Simulation summary

| formula | space group | system | functional | remark | result |
|---|---|---|---|---|---|
| dissociation of adsorbed CH₃CCHC(C)O into adsorbed CH₃CCHCC and O on Mo(321) | - | - | RPBE//rev-vdW-DF2 | - | E_a from the adsorbed reactant 0.57 eV |
| amorphous indium-gallium oxide (1:5 In:Ga) | - | In atom (neighbours O at 2.07, 2.12, 2.16, 2.26, 2.29 and 2.52 Å; nearest metal Ga at 2.90 Å; 4.47 Å from the defect) at an O vacancy (charge +1; the missing O was bonded to 3 Ga; nearest metals Ga at 1.6 Å, Ga at 1.8 Å, Ga at 2.1 Å, Ga at 3.2 Å and Ga at 3.9 Å) | HSE06 on r2SCAN geometries | a learned potential made the glass; this form is never the stable one in HSE06 | s-orbital spin population in the atom's PAW sphere 0.001 electrons; p spin population ρ_p inside the atom's PAW sphere 0.001 electrons; n_d↑ − n_d↓ in the atom's PAW sphere 0.001 electrons |
| acac(ads) + N₂H₄(ads) → Hacac(ads) + NH₂NH(ads) on Rh(111) | - | Hacac: acetylacetone (enol), acac: acetylacetonate | RPBE//rev-vdW-DF2 | a lower minimum lies just before the saddle | energy barrier measured from the isolated adsorbed reactants 0.37 eV |
| adsorbed SiCl₄ on a bare monoclinic HfO₂ (1̄11) surface | - | coverage 0.76 per nm², intact | RPA+rSE@PBEsol//r2SCAN+rVV10 | not checked against measurements; at best metastable, as a reacted form is lower in r2SCAN+rVV10 | ΔE_ads (negative means binding) -1.74 eV |
| gas-phase dissociation Pt(CO)2(SMe2)⁺ → Pt(CO)(SMe2)⁺ + CO | - | - | ωB97M-V//ωB97X-D3(BJ) | not checked against measurements; far from the other functionals | fragmentation energy at 0 K 1.02 eV |
| Zn-substituted wurtzite Al₀.₆₇Sc₀.₃₃N, 12.5% on cation sites, with 4.17% of N sites vacant to compensate | - | stress-free, one quasi-random Al26Sc16Zn6N46 cell | r2SCAN+rVV10 | this method missed its lab check | kt2 (electromechanical coupling) 21.1 % |
| F on O's site in amorphous InGaZnO4 | - | at an O site originally bonded to Ga at 1.83 Å, In at 2.11 Å, In at 2.18 Å, In at 2.27 Å, Fermi level at the conduction band minimum, against ½F2 and ½O2 | HISS | a learned potential made the glass; not checked against measurements; one site in one model; includes a lasting rearrangement of the glass | E_f (q = -1) 0.91 eV |
| CF₂ + O⁻ channel of DEA to gaseous COF₂ | - | - | r2SCAN-D4//ωB97X-D3(BJ) | not checked against measurements | thermochemical onset at 0 K 5.49 eV |
| TiN(111) with a full O layer on the sites of the next N layer and one third of the O terminated by H, versus amorphous HfO₂ (6.7 OH/nm²) | - | initial uptake of tetrakis(dimethylamido)hafnium after the inhibitor trimethoxy(propyl)silane (100 Pa; a layer with a one-molecule gap in each cell wherever it stays), precursor at 10 Pa | transition-state theory on optB88-vdW//r2SCAN+rVV10 (no better than guessing on published processes) | r2SCAN+rVV10 missed its lab check on sticking probabilities; first steps on ideal surfaces, not a film's selectivity; one patch of a glass that a learned potential made; the limits are for a further step that takes 1 s or no time; this approach missed its lab check on selectivity; uptake on oxidised TiN may be too high | lower limit of log10(uptake rate on oxidized TiN / uptake rate on HfO₂) at 150 °C 2.5; upper limit of log10 of the uptake rate on oxidized TiN over that on HfO₂ at 150 °C 7.7 |
| gas-phase reaction Al(CH3CH(CH2)CH3)2(EtCp) → Al(CH3CH(CH2)CH3)2 + EtCp | - | - | ωB97M(2)//PBE0-D3(BJ) | not checked against measurements | reaction enthalpy at 298 K 344.0 kJ mol⁻¹ |
| N dangling bond bonded to two Si, close to the interface of Si₃N₄ on (001) Si | - | 0.1 Å into the amorphous Si3N4 from interface 1, total charge 0, reaction: N-H → bare N + H in a nearby bond | r2SCAN meta-GGA | one path at one site in one model; only H's modes are counted; not checked against measurements | zero-point vibrational energy (ZPVE) correction to the forward barrier height, with H -0.167 eV; change in forward barrier height due to zero-point energy, deuterated -0.118 eV; zero-point shift of the backward barrier, protium -0.068 eV; zero-point energy correction to the reverse barrier for deuterium -0.048 eV; ZPE correction to ΔE_rxn with ordinary hydrogen (protium) -0.100 eV; zero-point vibrational energy (ZPVE) correction to the energy of reaction, deuterium case -0.070 eV |
| amorphous In-Ga-Zn oxide (In:Ga:Zn = 1:1:4) | - | O atom (bonded to 1 In, 1 Ga and 1 Zn at 1.82 to 2.19 Å), defect-free, quenched sample 2 | r2SCAN meta-GGA | such values missed their lab check; a learned potential made the glass; the sign means little, as η is near 1 | C_Q (e²qQ/h) of ¹⁷O -4.77 MHz; electric field gradient asymmetry parameter 0.97 |
| β-Si₃N₄(0001) surface with 6.0 NH₂/nm² and 6.0 NH/nm² | - | reaction N-H* + SiCl4 → N-SiCl3* + HCl (first ligand exchange), 1.50 nm² cell | transition-state theory on RPBE//r2SCAN+rVV10 | r2SCAN+rVV10 missed its lab check on barriers; a lower path may exist | log10 of the number of barrier crossings per second per free site from the gas at 1 Torr, 100 °C -15.8; log10 of the number of barrier crossings per second per free site from the gas at 1 Torr, 200 °C -12.4; log10 of the number of barrier crossings per second per free site from the gas at 1 Torr, 300 °C -10.1; log10 of the number of barrier crossings per second per free site from the gas at 1 Torr, 400 °C -8.5 |
| polar orthorhombic (Pca21) Hf0.5Zr0.5O2 with Al on 12.5% of the cation sites and Nb on 12.5% of the cation sites | - | stress-free, one quasi-random Hf12Zr12Al4Nb4O64 cell, single domain, axis 1 the long one and 3 along the polarization as counted from fluorite | r2SCAN+rVV10 | not checked against measurements; uncertain, as one strain is very soft; functionals disagree widely | piezoelectric modulus d33 -4.2 pm/V |
| H-covered AlN(0001)-2×2 with N adatoms | - | reaction SiH4(g) + H* → SiH3* + H2(g) (exchange with a surface group; the molecule's H atom bonds to the surface group's H atom, and the rest of the molecule stays on the surface) at a surface N adatom, 1.00 nm² cell | RPBE//r2SCAN+rVV10 | not checked against measurements; the product isn't quite the equation's | pre-desorption reaction energy, from separated reactants to adsorbed products 2.50 eV |
| alpha-quartz SiO2 | P3221 | Al on Si's site next to a vacancy of O, charge 0, spin 1/2, about C1 symmetry, nucleus: O with 1 Si at 1.60 Å and 1 Al at 1.69 Å, 3.93 Å from the atom with the most spin | HSE06 hybrid DFT | this charge is never the stable one | ¹⁷O hyperfine coupling (A_xx + A_yy + A_zz)/3 -14.1 MHz; ¹⁷O anisotropic hfi parameter (A∥ − a)/2 -2.27 MHz; eQV_zz/h at the ¹⁷O nucleus -4.02 MHz; asymmetry parameter η 0.16; net unpaired spin inside the atomic Voronoi polyhedron 0.017 electrons; s-orbital spin population in the atom's PAW sphere 0.002 electrons |
| CH2CC adsorbed on Si-terminated NbSi2(10-12) | - | - | r2SCAN+rVV10//rev-vdW-DF2 | the same calculation in rev-vdW-DF2 missed its lab check | formation energy w.r.t. CH₄(g) + H₂(g) 3.68 eV |
| gaseous Co(OAc)2⁻ | - | triplet, rearranged, anion of: bis(acetato)cobalt | ωB97X-D3(BJ) | - | Hirshfeld atomic charge of Co 0.11 e; unpaired spin population on cobalt from Hirshfeld analysis 1.94 |
| GaN | - | zinc-for-gallium substitution (ZnGa), net spin 1 μB at charge 0 and 0 μB at charge -1 | HISS + one-dimensional multiphonon theory with HSE06 coupling | from an extrapolated curve; near or past the s-wave limit, so it only shows fast capture; such values missed their lab check badly, and real capture can be far faster | direct multiphonon-emission cross section for valence-band hole capture at 300 K, q = -1 6.3e-12 cm² |
| H interstitial in amorphous In-Ga-Zn-O (In:Ga:Zn = 1:3:2) | - | 168-atom sample no. 1, Fermi level at the conduction band minimum, against ½H2 | DD-PBE0 | a learned potential made the glass; not checked against measurements; includes a lasting rearrangement of the glass | lowest formation energy over all sites for a hydroxyl next to two trapped electrons at charge -1 -0.50 eV |
| H-terminated Si(100)-(2×1), one H per surface dimer atom | - | reaction BCl3 → BCl2* + Cl* (opening one of the surface's Si-Si bonds), 1.18 nm² cell | rev-vdW-DF2//r2SCAN+rVV10 | not checked against measurements | energy change from isolated reactants to adsorbed products, surface annealed -0.17 eV |
| Si0.5Ge0.5(100)-(2×1), with one H on each dimer atom | - | surface Si atom (bonded to Si and 2 Ge, and to C of the adsorbate; level with the adsorbate-free surface's top heavy atom) beside reacted C2H4 (turned into C2H5 (with H from the slab, on Si)), coverage 0.82 per nm² | r2SCAN+rVV10 | one random arrangement of the alloy; other products may be lower | length of the Si–Si bond 2.36 Å; minimum Si–Ge bond length 2.40 Å; maximum Si–Ge bond length 2.46 Å; interatomic distance of the Si-C bond (substrate to adsorbate) 1.89 Å |
| Ag substituting for Ru at the Σ3 (112)[11̄0] symmetric tilt grain boundary in RuAl with the CsCl structure | - | substituting on the most compressed Ru site, one solute atom per 0.87 nm² | r2SCAN meta-GGA | not checked against measurements; the host has moments that may be an artifact | ΔE_seg from a substitutional site in bulk RuAl (negative = attractive) 0.35 eV |
| InN | - | magnesium-for-indium substitution (MgIn), with chemical potentials relative to the elements of -1.4 eV for Mg and 0 eV for In | r2SCAN with HSE06 band edges + a hydrogenic model with r2SCAN's band mass | an unsure finite-size correction; not checked against measurements | defect formation energy at the valence band maximum (q = 0) 1.90 eV |